Simulation summary

## Nb₂O₂(Se₂O₅)(SeO₃)₂ in Pc, no. 7
r2SCAN results
remark: signs depend on the cell's orientation
electronic contribution to the Pockels coefficient r21: -0.10 pm/V
electronic contribution to the Pockels coefficient r42: 0.33 pm/V
electronic contribution to the Pockels coefficient r33: 0.63 pm/V
electronic contribution to the Pockels coefficient r23: 0.34 pm/V
electronic contribution to the Pockels coefficient r62: -0.09 pm/V
electronic contribution to the Pockels coefficient r53: -0.26 pm/V

## MgCdTeSe in Cc, no. 9
r2SCAN and r2SCAN+rVV10 results
remark: signs depend on the cell's orientation
electronic contribution to the Pockels coefficient r23: 2.49 pm/V
electronic contribution to the Pockels coefficient r13: -2.46 pm/V
electronic contribution to the Pockels coefficient r42: 2.48 pm/V
electronic contribution to the Pockels coefficient r51: -2.44 pm/V
electronic contribution to the Pockels coefficient r53: 0.20 pm/V
electronic contribution to the Pockels coefficient r11: -0.40 pm/V

## RhSeF in P3m1, no. 156
r2SCAN and r2SCAN+rVV10 results
remark: signs depend on the cell's orientation
electronic contribution to the Pockels coefficient r51: -2.94 pm/V
electronic contribution to the Pockels coefficient r22: -2.21 pm/V
electronic contribution to the Pockels coefficient r13: -1.17 pm/V
electronic contribution to the Pockels coefficient r33: 2.31 pm/V

## Zr₃O₃N₂ in Cm, no. 8
r2SCAN results
remark: signs depend on the cell's orientation
electronic contribution to the Pockels coefficient r62: 1.07 pm/V
electronic contribution to the Pockels coefficient r53: -0.94 pm/V
electronic contribution to the Pockels coefficient r21: 0.86 pm/V
electronic contribution to the Pockels coefficient r31: -0.85 pm/V
electronic contribution to the Pockels coefficient r11: 0.25 pm/V
electronic contribution to the Pockels coefficient r23: 0.08 pm/V